Computed values

Compound  Symmetry  System  Theory  Result
Y5InAl4  P4/mmm  -  r²SCAN  lattice constant a 3.607 Å; unit cell dimension c 18.42 Å; theoretical density 4.623 g/cc; mean nearest-neighbour (NN) spacing 3.134 Å; min. internuclear distance 3.114 Å
NiAgCu5  R3m  -  r²SCAN  lattice constant a 2.594 Å; unit cell dimension c 44.01 Å; theoretical density 9.408 g/cc; mean nearest-neighbour (NN) spacing 2.518 Å; min. internuclear distance 2.474 Å
HfSnO4  -  (001)-oriented slab, about 10 Å thick (on the ordered crystal's own axes)  GGA-PBEsol  lattice constant a 4.835 Å; unit-cell edge length b 5.734 Å; mean nearest-neighbour (NN) spacing 2.003 Å; thickness t measured between outermost atomic centres 9.547 Å
post-perovskite magnesium metagermanate  Cmcm  point defect Pb_{Mg}, 1 in 6  GGA-PBEsol  lattice constant a 2.876 Å; unit-cell edge length b 9.644 Å; unit cell dimension c 7.095 Å; average nearest-neighbor distance at the 8-coordinate dopant site 2.434 Å; relative variation of the volume per atom 7.233 %
GaAl5As4Sb2  P2  point defect Mg_{Al} (site 1 of 3), 1 in 10  r²SCAN  lattice constant a 5.830 Å; unit-cell edge length b 5.869 Å; unit cell dimension c 9.271 Å; average nearest-neighbor distance at the 4-coordinate dopant site 2.639 Å; relative variation of the volume per atom 1.090 %
Mg3HfIn4  C2/m  point defect Sn_{In}, 1 in 16  GGA-PBEsol  lattice constant a 6.284 Å; unit-cell edge length b 6.277 Å; unit cell dimension c 9.304 Å; average nearest-neighbor distance at the 12-coordinate dopant site 3.138 Å; relative variation of the volume per atom 0.177 %
Mg5GaSn  P4/mmm  -  r²SCAN  lattice constant a 4.649 Å; unit cell dimension c 7.135 Å
TiPtSi2  Pmn21  Ge substituting for Si (next to 4 Pt, 3 Si and 3 Ti), 1 in 16  r²SCAN  lattice constant a 3.996 Å; unit-cell edge length b 5.671 Å; unit cell dimension c 5.103 Å; average nearest-neighbor distance at the 10-coordinate dopant site 2.667 Å; relative variation of the volume per atom 0.671 %